Crystal; Method; Remark; Result
a-Ge21Sb44Te11Se24; r2SCAN+rVV10; a learned potential made the glass; "mass density ρ_m 5.598 g/cm³; tensile modulus 29.182 GPa; ⟨CN⟩ 2.940; bond length averaged over all bonds 2.699 Å; ΔE_form -0.003 eV atom⁻¹"
a-(SnO2)0.8(GeO2)0.14(ZnO)0.06; r2SCAN+rVV10; "a learned potential made the glass; this method failed its lab check; its conductivities tend to be low"; "Allen–Feldman thermal conductivity κ_AF at 300 K 0.769 W/m·K; heat diffusivity at 300 K 0.320 mm²/s"
a-(SiO2)0.736(TiO2)0.165(Al2O3)0.055(P2O5)0.044; r2SCAN+rVV10; a learned potential made the glass; "mass density ρ_m 2.437 g/cm³; tensile modulus 65.497 GPa; mean coordination of the cations 4.095; bond length averaged over all bonds 1.662 Å; ΔE_form -2.961 eV atom⁻¹"
Ni50Ta15B35 amorphous alloy; r2SCAN; "a learned potential made the glass; this method failed its lab check"; "total thermal conductivity at 300 K 4.69 W/m·K; κ_e at 300 K 4.08 W/m·K; κ_ph at 300 K 0.61 W/m·K"
a-(Al2O3)0.505(B2O3)0.297(SiO2)0.198; r2SCAN; a learned potential made the glass; zero-frequency dielectric constant 6.347
a-Ge26As28Te18Se28; r2SCAN+rVV10; "a learned potential made the glass; this method failed its lab check; its conductivities tend to be low"; "Allen–Feldman thermal conductivity κ_AF at 300 K 0.146 W/m·K; heat diffusivity at 300 K 0.108 mm²/s"
a-(ZnO)0.575(Ga2O3)0.144(In2O3)0.106(WO3)0.175; r2SCAN+rVV10; a learned potential made the glass; "site-averaged Ga Born charge 2.93 e; site-averaged In Born charge 3.35 e; site-averaged O Born charge -2.02 e; site-averaged W Born charge 5.35 e; site-averaged Zn Born charge 2.18 e"
a-Hf0.85Lu0.09Sr0.06O0.758N0.758; r2SCAN+rVV10; "a learned potential made the glass; this method failed its lab check; its conductivities tend to be low"; "Allen–Feldman thermal conductivity κ_AF at 300 K 0.790 W/m·K; heat diffusivity at 300 K 0.331 mm²/s"